WCr2Si6 (space group #21), neutral vacancy on the W sublattice, supercell of 36 atoms by DFT-r2SCAN => calculated gap between filled and empty levels 0.000 eV
antifluorite potassium selenide, (111) facet, 8.6 Å thin film by DFT-PBE => ionization potential 3.4 eV
zinc silicon nitride (space group #156), neutral vacancy on the Si sublattice, 36-atom cell, μ_i = μ_i(pure element) by DFT-PBEsol => defect formation energy 4.1 eV
ZrFePdSi2 (space group #119), Na dopant on a Zr site, site fraction 1/5 by DFT-PBE => substitution energy 2.3 eV
In4AlP3Sb2 (space group R3m) by PET-MAD-S 1.6+D3(BJ) (machine-learned potential) => bulk modulus 58 GPa
SiC (space group P-6m2), (11-20) surface, 10.8 Å film by MEAM (force field) => surface energy 3.3 J/m² [lab value: SiC (hexagonal, P63mc): mean surface energy 3 J/m²]
4H-germanium, (0001) facet, 13.3 Å thick hydrogen-passivated film by DFT-PBE => ionization potential 4.4 eV
tetragonal thallium indium diselenide, (101) facet, 10.4 Å thin film by DFT-r2SCAN => electron affinity 3.4 eV
copper thiophosphate (space group #31), neutral interstitial H atom, supercell of 32 atoms by DFT-PBE (remark: doubtful) => net spin moment of the cell 0.412 μB, largest spin moment on one atom 0.065 μB
yttrium monosulfide, (001)-cut slab, roughly 11 Å in thickness, outermost Y sites occupied by Gd by DFT-HSE06 => largest spin moment on one atom 6.922 μB
TeSe11 (space group #5) by rVV10 => bulk modulus 26 GPa
YGaAlN3 (space group #4) by DFT-PBEsol => volume 13 Å³ per atom